First-principles data

DFT (r2SCAN) run on CoGa₃/O-terminated diamond(110) stack finished: interface energy = 0.14 J/m²
DFT (r2SCAN) run on V₃Rh/CdTe(110) stack finished: interface energy = 1.37 J/m²
DFT (r2SCAN) run on Rh₂Si/InP(110) stack finished: interface energy = 0.87 J/m²
DFT (r2SCAN) run on ZrMo₂/BP(001) stack finished: interface energy = 0.43 J/m²